Computed values

When an N dangling bond (backed by two Si and one Ga) near the interface of Si₃N₄ on the polar faces of Al₀.₂₅Ga₀.₇₅N (1.4 Å into the amorphous Si3N4 from interface 1, the metal face, (0001), of Al0.25Ga0.75N against Si3N4, total charge +1, reaction: N-H + H on an anion → bare N + H2) is calculated with HSE06 + transition-state theory with a kT/h prefactor (remark: one path at one site in one model; a lower spin state wasn't relaxed; not checked against measurements), the log10 of the ZPE-corrected forward rate constant in s⁻¹ at 125 °C is -49.7, the log10 of the ZPE-corrected forward rate constant in s⁻¹ at 400 °C is -23.9, the zero-point-corrected log10 of the reverse reaction rate in s⁻¹ at 125 °C is 10.5 and the zero-point-corrected log10 of the reverse reaction rate in s⁻¹ at 400 °C is 11.7. When a Ge dangling bond (backed by three Ge) near the interface of GeO2 on Ge(001) (model 2) (0.2 Å into the Ge from interface 2, total charge 0, reaction: Ge• + H2 → Ge-H + H) is calculated with r2SCAN + transition-state theory with a kT/h prefactor (remark: one path at one site in one model; the released atom ends up bonded, not free; not checked against measurements), the log10 of the ZPE-corrected forward rate constant in s⁻¹ at 125 °C is -3.0, the log10 of the ZPE-corrected forward rate constant in s⁻¹ at 400 °C is 3.7, the zero-point-corrected log10 of the reverse reaction rate in s⁻¹ at 125 °C is -0.9 and the zero-point-corrected log10 of the reverse reaction rate in s⁻¹ at 400 °C is 5.0. When a near-interface C dangling bond with three Si back-bonds at SiO₂ on both polar faces of 4H-SiC, in model 4 (0.8 Å into the 4H-SiC from interface 2, the C face, (000-1), of 4H-SiC against SiO2, total charge 0, reaction: C• + H2 → C-H + H) is calculated with LC-ωPBE + transition-state theory with a kT/h prefactor (remark: one path at one site in one model; the same calculation in HSE06 missed its lab check), the log10 of the ZPE-corrected forward rate constant in s⁻¹ at 125 °C is 6.4, the log10 of the ZPE-corrected forward rate constant in s⁻¹ at 400 °C is 9.3, the zero-point-corrected log10 of the reverse reaction rate in s⁻¹ at 125 °C is 4.2 and the zero-point-corrected log10 of the reverse reaction rate in s⁻¹ at 400 °C is 8.0. We ran HISS + transition-state theory with a kT/h prefactor on an As DB [one Al, one Ga, one In back-bonded] near the Al₂O₃/As-terminated In₀.₅Ga₀.₅As(001) interface (1.1 Å into the In0.5Ga0.5As from interface 1, the upper As-terminated (001) face of In0.5Ga0.5As against Al2O3, total charge +1, reaction: As-H + H in a bond of the channel → bare As + H2) (remark: one path at one site in one model; the bonds that change differ from those named; not checked against measurements) and found that its log10 of the ZPE-corrected forward rate constant in s⁻¹ at 125 °C is -6.5, its log10 of the ZPE-corrected forward rate constant in s⁻¹ at 400 °C is 1.6, its zero-point-corrected log10 of the reverse reaction rate in s⁻¹ at 125 °C is -2.5 and its zero-point-corrected log10 of the reverse reaction rate in s⁻¹ at 400 °C is 4.0. When an O vacancy near the interface of amorphous Al2O3 on amorphous In3GaZn2O8 (5.1 Å into the amorphous Al2O3 from interface 2, total charge +2, reaction: H in the O vacancy + H on a nearby anion → the vacancy + H2) is calculated with HISS + transition-state theory with a kT/h prefactor (remark: one path at one site in one model; the H2 is bound to the site; an end point may not be fully relaxed; not checked against measurements), the log10 of the ZPE-corrected forward rate constant in s⁻¹ at 125 °C is 0.5 and the log10 of the ZPE-corrected forward rate constant in s⁻¹ at 400 °C is 5.8. We ran HISS + transition-state theory with a kT/h prefactor on a near-interface Ga dangling bond with three N back-bonds at Si₃N₄ on both polar faces of GaN (0.6 Å into the GaN from interface 1, the Ga face, (0001), of GaN against Si3N4, total charge 0, reaction: Ga-H → bare Ga + H on a nearby anion) (remark: one path at one site in one model; not checked against measurements) and found that its log10 of the ZPE-corrected forward rate constant in s⁻¹ at 125 °C is -11.1, its log10 of the ZPE-corrected forward rate constant in s⁻¹ at 400 °C is -1.1, its zero-point-corrected log10 of the reverse reaction rate in s⁻¹ at 125 °C is 9.6 and its zero-point-corrected log10 of the reverse reaction rate in s⁻¹ at 400 °C is 11.2. When near-interfacial V_O in an amorphous La₂O₃/SiO₂ bilayer, both layers amorphous (1.8 Å into the amorphous La2O3 from interface 1, total charge +2, reaction: H in the O vacancy + H on a nearby anion → the vacancy + H2) is calculated with HSE06 + transition-state theory with a kT/h prefactor (remark: one path at one site in one model; an end point may not be fully relaxed; may include a change elsewhere in the stack; not checked against measurements), the log10 of the ZPE-corrected forward rate constant in s⁻¹ at 125 °C is 5.4 and the log10 of the ZPE-corrected forward rate constant in s⁻¹ at 400 °C is 8.7. We ran RPBE + transition-state theory with a kT/h prefactor on a Ge dangling bond backed by two Si and one Ge near the interface of SiO₂ on relaxed Si₀.₅Ge₀.₅(001) (1.4 Å into the Si0.5Ge0.5 from interface 1, total charge 0, reaction: Ge-H → bare Ge + H in a nearby bond) (remark: one path at one site in one model; the same calculation in HSE06 missed its lab check) and found that its log10 of the ZPE-corrected forward rate constant in s⁻¹ at 125 °C is -10.3, its log10 of the ZPE-corrected forward rate constant in s⁻¹ at 400 °C is -0.6, its zero-point-corrected log10 of the reverse reaction rate in s⁻¹ at 125 °C is 8.3 and its zero-point-corrected log10 of the reverse reaction rate in s⁻¹ at 400 °C is 10.4.